SOGGA11 run on V3B4 (No. 71), uniaxial [100] strain of -2% finished: density of states within about 0.2 eV of the Fermi energy = 0.470 states/eV per atom, strain energy Es = 6.396 meV per atom, uniaxial stress σ (positive in tension) = -11.04 GPa
DFT-LDA run on SrCaBiSbO6 (No. 146) finished: relative permittivity εr (electronic contribution, averaged over directions) = 4.973, mean long-wavelength refractive index = 2.230, signed birefringence (nε − nω) = -0.106
r2SCAN meta-GGA run on Co2SbAsSe2 (P21) (remark: without LO-TO splitting) finished: maximum zone-center phonon frequency (no LO-TO splitting) = 301 cm⁻¹
r²SCAN+D3(BJ) run on beta-InSe, uniaxial [11-20] strain of -0.5% finished: lowest zone-center optical phonon frequency (negative if imaginary) = 16.63 cm⁻¹